{"compound": "gaseous TiCpCl", "system": "name: chloro(cyclopentadienyl)titanium", "method": "r2SCAN-D4//ωB97X-D3(BJ)", "remark": "not checked against measurements", "vertical ionization potential [eV]": 6.81, "adiabatic IP [eV]": 6.73, "vertical electron affinity EA_v [eV]": 0.66}
{"compound": "gaseous ZrCp2", "system": "name: bis(cyclopentadienyl)zirconium", "method": "B2GP-PLYP-D3(BJ)//ωB97X-D3(BJ)", "remark": "not checked against measurements", "vertical ionization potential [eV]": 5.27, "adiabatic IP [eV]": 5.19, "vertical electron affinity EA_v [eV]": 0.27, "adiabatic electron affinity (AEA) [eV]": 0.37, "E(neutral) − E(anion) at the anion's equilibrium geometry [eV]": 0.31}
{"compound": "gaseous SiCl(NHMe)", "system": "name: chloro(methylamido)silicon", "method": "CCSD(T)//ωB97X-D3(BJ)", "remark": "not checked against measurements", "vertical ionization potential [eV]": 9.36, "adiabatic IP [eV]": 8.78, "adiabatic electron affinity (AEA) [eV]": 0.16, "E(neutral) − E(anion) at the anion's equilibrium geometry [eV]": 1.12}
{"compound": "gaseous Hthd", "system": "name: 2,2,6,6-tetramethyl-3,5-heptanedione (enol)", "method": "r2SCAN-D4//ωB97X-D3(BJ)", "remark": "this method's mean absolute error is over its lab check's limit", "vertical ionization potential [eV]": 8.56}
{"compound": "gaseous Ga(SiH3)", "system": "name: (silyl)gallium", "method": "CCSD(T)//ωB97X-D3(BJ)", "remark": "not checked against measurements", "vertical ionization potential [eV]": 7.76, "adiabatic IP [eV]": 7.45, "vertical electron affinity EA_v [eV]": 0.54, "adiabatic electron affinity (AEA) [eV]": 0.62, "E(neutral) − E(anion) at the anion's equilibrium geometry [eV]": 0.66}
{"compound": "gaseous SeHBr", "system": "name: bromohydridoselenium", "method": "PBE0-D3(BJ)//ωB97X-D3(BJ)", "remark": "not checked against measurements", "vertical ionization potential [eV]": 9.22, "adiabatic IP [eV]": 9.16, "vertical electron affinity EA_v [eV]": 0.72, "adiabatic electron affinity (AEA) [eV]": 1.87, "E(neutral) − E(anion) at the anion's equilibrium geometry [eV]": 3.02}
{"compound": "gaseous GeMe(OMe)2", "system": "name: dimethoxo(methyl)germanium", "method": "B2GP-PLYP-D3(BJ)//ωB97X-D3(BJ)", "remark": "not checked against measurements", "vertical ionization potential [eV]": 7.75, "adiabatic IP [eV]": 6.51, "vertical electron affinity EA_v [eV]": 1.13, "adiabatic electron affinity (AEA) [eV]": 1.94, "E(neutral) − E(anion) at the anion's equilibrium geometry [eV]": 2.59}
{"compound": "gaseous TaO(OMe)3", "system": "name: trimethoxooxotantalum", "method": "B2GP-PLYP-D3(BJ)//ωB97X-D3(BJ)", "remark": "not checked against measurements", "vertical ionization potential [eV]": 10.14, "adiabatic IP [eV]": 9.42}
{"compound": "gaseous Si(NCO)3", "system": "name: tris(isocyanato)silicon", "method": "r2SCAN-D4//ωB97X-D3(BJ)", "remark": "not checked against measurements", "vertical ionization potential [eV]": 8.60, "adiabatic IP [eV]": 7.40, "vertical electron affinity EA_v [eV]": 1.71, "adiabatic electron affinity (AEA) [eV]": 2.59, "E(neutral) − E(anion) at the anion's equilibrium geometry [eV]": 3.47}
{"compound": "gaseous LuOCl", "system": "name: chlorooxolutetium", "method": "PBE0-D3(BJ)//ωB97X-D3(BJ)", "remark": "not checked against measurements", "vertical ionization potential [eV]": 9.08, "adiabatic IP [eV]": 8.63, "vertical electron affinity EA_v [eV]": 1.63, "adiabatic electron affinity (AEA) [eV]": 1.72, "E(neutral) − E(anion) at the anion's equilibrium geometry [eV]": 1.80}
{"compound": "gaseous Sn(SMe)4", "system": "name: tetrakis(methanethiolato)tin", "method": "ωB97M-V//ωB97X-D3(BJ)", "remark": "not checked against measurements", "vertical ionization potential [eV]": 8.86, "adiabatic IP [eV]": 8.22, "adiabatic electron affinity (AEA) [eV]": 1.13, "E(neutral) − E(anion) at the anion's equilibrium geometry [eV]": 2.32}
{"compound": "gaseous HC3N", "system": "name: cyanoacetylene", "method": "r2SCAN-D4//ωB97X-D3(BJ)", "remark": "this method's mean absolute error is over its lab check's limit", "vertical ionization potential [eV]": 11.40, "adiabatic electron affinity (AEA) [eV]": 0.42}
{"compound": "gaseous CoI", "system": "name: cobalt monoiodide", "method": "B2GP-PLYP-D3(BJ)//ωB97X-D3(BJ)", "remark": "not checked against measurements", "vertical ionization potential [eV]": 8.62, "adiabatic IP [eV]": 8.62}
{"compound": "gaseous MoClBr4", "system": "name: tetrabromochloromolybdenum", "method": "ωB97M-V//ωB97X-D3(BJ)", "remark": "not checked against measurements; unsure, as CCSD(T) disagrees", "vertical ionization potential [eV]": 9.27}
{"compound": "gaseous HfCl3(NEtMe)", "system": "name: trichloro(ethylmethylamido)hafnium", "method": "ωB97M-V//ωB97X-D3(BJ)", "remark": "not checked against measurements", "vertical ionization potential [eV]": 9.04, "adiabatic IP [eV]": 8.44, "adiabatic electron affinity (AEA) [eV]": 0.60, "E(neutral) − E(anion) at the anion's equilibrium geometry [eV]": 1.62}
{"compound": "gaseous InMe3(NCMe)", "system": "name: (acetonitrile)trimethylindium", "method": "B2GP-PLYP-D3(BJ)//ωB97X-D3(BJ)", "remark": "not checked against measurements", "vertical ionization potential [eV]": 8.12, "adiabatic IP [eV]": 7.11, "adiabatic electron affinity (AEA) [eV]": 0.08, "E(neutral) − E(anion) at the anion's equilibrium geometry [eV]": 1.56}